First-principles data

Calculations on Ba3OS2 (P-3m1) (P3m1 order with 17% unlike pairs) with HSE06 yield a cell volume per atom of 28.5 Å^3/atom.

With HSE06+BSE, we obtain for strontium metatantalate (No. 162) (+1.2% biaxial strain in the (10-10) plane) an E_b^exc of the direct-exciton ground state of 1.137 eV, an excitation energy of the lowest-lying bright excitonic state of 4.925 eV and a refractive index at λ = 589 nm from the Bethe–Salpeter equation of 2.087.

Calculations on WPt4Ni3 (No. 139) with PBEsol yield a frequency of the lowest Γ-point optical mode (negative values denote imaginary frequencies) of 83.23 cm^-1.

Calculations on NbFeGa5 (P4/mmm) (on the lattice of ZrFeGa5) with SOGGA yield an optical reflectivity at a wavelength of 589 nm of 48.64 %, a real part of the complex refractive index at 589 nm of 3.106, an extinction coefficient k at 589 nm of 2.707, a real part of the complex refractive index at 193 nm of 1.167 and an extinction coefficient k at 193 nm of 3.001.

Calculations on Na2Li2MgZnTe4 (No. 8) (+3.6% uniaxial strain along [010]) with HSE06 yield an electron effective mass m* of 0.19 m0.

Calculations on Ba2BiCl (No. 166) with HSE06 yield a computed E_g of 1.40 eV.

Calculations on SnCdSeTe (No. 160) with PET-OMAD-S (machine-learned potential) (remark: doubtful: it includes the strain energy of another functional's geometry) yield an enthalpy of formation of -0.36 eV atom⁻¹.

Calculations on Ba2ZnAsBi (No. 11) (-3% biaxial strain in the (010) plane, other dimensions held) with LDA yield a computed minimum direct band gap of 0.296 eV.

With B1WC, we obtain for Mg2ZnCdO4 (No. 1) (P1 order) a computed E_g of 3.05 eV.

Calculations on Y2FeCoGe4 (No. 5) (+1.5% biaxial strain in the (001) plane) with HSE06 yield a computed E_g of 0.00 eV.

With PBEsol, we obtain for magnesium orthostannate (No. 122) an electron effective mass m* of 0.31 m0.

Calculations on VCr7 (P4/mmm) with OFR2 yield a cell volume per atom of 11.3 Å^3/atom.

With vdW-DF3-opt2, we obtain for In4Al2N5Sb (No. 156) an enthalpy of formation of -0.40 eV atom⁻¹.

With evGW@r2SCAN, we obtain for KTlCl4 (No. 88) a computed minimum direct band gap of 6.077 eV.

Calculations on TaTiMn (No. 74) with r2SCAN (remark: doubtful: it includes the strain energy of another functional's geometry) yield an enthalpy of formation of -0.03 eV atom⁻¹.

Calculations on Ge6SnTe8 (R-3) (+1.5% shear strain between [11-20] and [0001]) with r2SCAN+rVV10 (remark: doubtful: the gap is so narrow that the bands may be crossed or inverted) yield a computed minimum direct band gap of 0.286 eV.